Simulation summary

In/La co-doped zinc-blende AlN (4.17% In and 4.17% La, as fractions of cation sites), zero external stress, random alloy modelled by one Al44In2La2N48 SQS; HSE06 on r2SCAN+rVV10 geometries (remark: not checked against measurements); highest filled level relative to the wurtzite phase's (aligned at the anions): -0.03 eV; lowest empty level relative to the wurtzite phase's (aligned at the anions): -0.40 eV
rock salt Al0.67Sc0.33N with Mg on 2.08% of the cation sites and Si on 2.08% of the cation sites, stress-free, one quasi-random Al30Sc16SiMgN48 cell; HSE06 on r2SCAN+rVV10 geometries (remark: not checked against measurements); highest filled level relative to the wurtzite phase's (aligned at the anions): 1.09 eV; lowest empty level relative to the wurtzite phase's (aligned at the anions): -1.00 eV